Simulation summary

crystal	case	method	remark	result
Si-Ge oxidation in SiH2(OH)-GeH3 (cluster model for SiGe) by peroxyethanoic acid with added HF, aqueous	nonconcerted oxidation, 3 additional explicit H₂O, 1 M preformed etchant complex	ωB97M-V/SMD//B3LYP-D4	this method missed its lab check	E_el(reactant complex) − E_el(separated reactants) -31.2 kJ mol⁻¹; electronic energy of the first transition state (Si–F bond formation with 5 hydrogen transfers) with respect to the isolated reactants 18.0 kJ mol⁻¹; electronic energy of the first intermediate (adduct) relative to the separated reactants -51.4 kJ mol⁻¹; E_el(TS2) − E_el(separated reactants) for Si-O bond formation and H transfer 9.6 kJ mol⁻¹; INT2 (adduct) electronic energy relative to infinitely separated reactants 2.6 kJ mol⁻¹; electronic energy of the third transition state relative to the separated reactants (Ge-O forms, Si-Ge breaks and O-O breaks) 20.5 kJ/mol
cleavage of the Ti–O bond of the titanium silicate cluster model TiF3-OSi(OH)3 by OH⁻ in water	hydrolysis reaction, 3 additional explicit waters, etchant concentration 1 mol/L	ωB97M-V/SMD//B3LYP-D4	this method missed its lab check; includes the metal's uptake of water; the metal may hold too few waters; forms with a further bridge, which can be much lower, were left out	E_el(reactant complex) − E_el(separated reactants) -191.6 kJ mol⁻¹; ΔE‡ for Ti–O cleavage relative to separated reactants -172.4 kJ mol⁻¹; ΔE_elec of the product complex vs. separated reactants -180.1 kJ mol⁻¹
aqueous cleavage of the Ti-N bond of Ti(OH)3-NHTi(OH)3 (a cluster model of the oxidised surface of a nitride of Ti) by HF2⁻ with NH4⁺	3 additional explicit water molecules, 1 M preassociated etchant, incoming ligand binds to the metal first	ωB97M-V/SMD//B3LYP-D4	this method missed its lab check; includes the metal's uptake of water; the metal may hold too few waters; forms with a further bridge, which can be much lower, were left out	E_el(reactant complex) − E_el(separated reactants) -121.5 kJ mol⁻¹; relative electronic energy of TS1 (Ti–F bond forming, separated reactants = 0) -112.6 kJ mol⁻¹; electronic energy of the first intermediate (bond intact, new non-water ligand on the metal) relative to the separated reactants -159.2 kJ mol⁻¹; electronic energy of the second transition state (formation of the Ti–F bond) with respect to the isolated reactants -134.5 kJ mol⁻¹; ΔE_elec of the product complex vs. separated reactants -227.8 kJ mol⁻¹
scission of the Si-N bond of Si(OH)3-NH2 (a Si3N4 model cluster) by HF2⁻ in aqueous solution	cluster-continuum, 1 added explicit waters, etchant at 1 M, addition–elimination via an adduct	ωB97M-V/SMD//B3LYP-D4	this method missed its lab check; with so few waters the separated reactants lie too high, so the etchant seems too reactive	E_el(reactant complex) − E_el(separated reactants) -53.9 kJ mol⁻¹; electronic energy of TS1 (Si–F bond formation and H transfer) relative to the separated reactants -17.2 kJ mol⁻¹; electronic energy of the first intermediate (adduct) relative to the separated reactants -44.0 kJ mol⁻¹; ΔE(TS2, 2 H transfers) relative to separated reactants -20.5 kJ mol⁻¹; INT2 (adduct) electronic energy relative to infinitely separated reactants -95.6 kJ mol⁻¹; electronic energy ΔE of the third TS (rupture of the Si–N bond) measured from the isolated reactants -83.1 kJ mol⁻¹
the aqueous cleavage of the Si-N bond of Si(NHSiH3)F2-NHSiH3 (a cluster model of silicon nitride) by H3PO4 with H3O⁺	3 further explicit waters, etchant at 1 mol/L, its parts already together, associative path	ωB97M-V/SMD//B3LYP-D4	this method missed its lab check	E_el(reactant complex) − E_el(separated reactants) -22.7 kJ mol⁻¹; relative electronic energy of TS1 (Si–O bond forming, separated reactants = 0) -18.3 kJ mol⁻¹; electronic energy of the first intermediate (adduct) relative to the separated reactants -68.4 kJ mol⁻¹; INT2 (adduct) electronic energy relative to infinitely separated reactants -83.4 kJ mol⁻¹; ΔE_elec of the product complex vs. separated reactants -127.7 kJ mol⁻¹
oxidative attack of aqueous H2SO5 on the Si–C bond of the Si(OH)2F-CH3 cluster used to model a low-κ organosilicate	nonconcerted oxidation, 3 additional explicit H₂O, 1 M preformed etchant complex	ωB97M-V/SMD//B3LYP-D4	this method missed its lab check	E_el(reactant complex) − E_el(separated reactants) -40.9 kJ mol⁻¹; electronic energy of the first transition state (Si–O bond formation with 2 hydrogen transfers) with respect to the isolated reactants 16.2 kJ mol⁻¹; electronic energy of INT (adduct) relative to infinitely separated reactants 4.5 kJ mol⁻¹; ΔE_elec of the product complex vs. separated reactants -387.7 kJ mol⁻¹
the aqueous cleavage of the Si-N bond of SiF3-N(SiH3)2 (a cluster model of silicon nitride) by H3PO4	4 further explicit waters, etchant at 1 mol/L, associative path	ωB97M-V/SMD//B3LYP-D4	this method missed its lab check	E_el(reactant complex) − E_el(separated reactants) -37.8 kJ mol⁻¹; relative electronic energy of TS1 (Si–O bond forming, separated reactants = 0) -38.7 kJ mol⁻¹; electronic energy of the first intermediate (adduct) relative to the separated reactants -62.5 kJ mol⁻¹; electronic energy of the second transition state (hydrogen transfer) with respect to the isolated reactants -25.6 kJ mol⁻¹; INT2 (adduct) electronic energy relative to infinitely separated reactants -49.2 kJ mol⁻¹; electronic energy ΔE of the third TS (rupture of the Si–N bond) measured from the isolated reactants -43.5 kJ mol⁻¹
Si-Si bond cleavage in SiH2(SiH3)-SiH3 (a cluster model of silicon) by F⁻ in aqueous solution	microsolvated by 2 extra waters, 1 mol/L etchant, associative route	ωB97M-V/SMD//B3LYP-D4	this method missed its lab check	E_el(reactant complex) − E_el(separated reactants) -26.0 kJ mol⁻¹; relative electronic energy of TS1 (Si–F bond forming, separated reactants = 0) -4.9 kJ mol⁻¹; electronic energy of the first intermediate (adduct) relative to the separated reactants -16.0 kJ mol⁻¹; electronic energy ΔE of intermediate 2 (after bond scission, with a new group bound to the centre) referenced to the free reactants 23.1 kJ mol⁻¹; relative electronic energy of the third saddle point, Si-O bond forming and one H transfer, referenced to the infinitely separated reactants 36.8 kJ mol⁻¹; ΔE_elec of the product complex vs. separated reactants -92.7 kJ mol⁻¹
oxidation of the Si-Si bond in the silicon cluster model SiHF2-SiH3 by aqueous H2O2/NH3	nonconcerted oxidation, 3 additional explicit H₂O, 1 M preformed etchant complex	ωB97M-V/SMD//B3LYP-D4	this method missed its lab check	E_el(reactant complex) − E_el(separated reactants) -32.5 kJ mol⁻¹; electronic energy of TS1 (Si–O bond formation and H transfer) relative to the separated reactants -19.3 kJ mol⁻¹; electronic energy of INT (adduct) relative to infinitely separated reactants -84.4 kJ mol⁻¹; E_el(TS2) − E_el(separated reactants) for Si-O bond formation, Si-Si and O-O bond cleavage and H transfer -41.2 kJ mol⁻¹; ΔE_elec of the product complex vs. separated reactants -645.3 kJ mol⁻¹
Ti–O bond cleavage in Ti(OH)3-OTi(OH)3 (a cluster model of TiO2) by HF in aqueous solution	1 M etchant, 4 more waters treated explicitly, bond from the metal to the incoming group forms first	ωB97M-V/SMD//B3LYP-D4	this method missed its lab check; includes the metal's uptake of water; the metal may hold too few waters; forms with a further bridge, which can be much lower, were left out	E_el(reactant complex) − E_el(separated reactants) -98.3 kJ mol⁻¹; relative electronic energy of TS1 (Ti–F bond forming, separated reactants = 0) -82.8 kJ mol⁻¹; reaction intermediate electronic energy (bond not yet cleaved, incoming non-water group coordinated to the metal, zero at infinitely separated reactants) -136.2 kJ mol⁻¹; electronic energy of the second saddle point (Ti-O breaking) relative to the separated-reactant asymptote -100.6 kJ mol⁻¹; ΔE_elec of the product complex vs. separated reactants -90.7 kJ mol⁻¹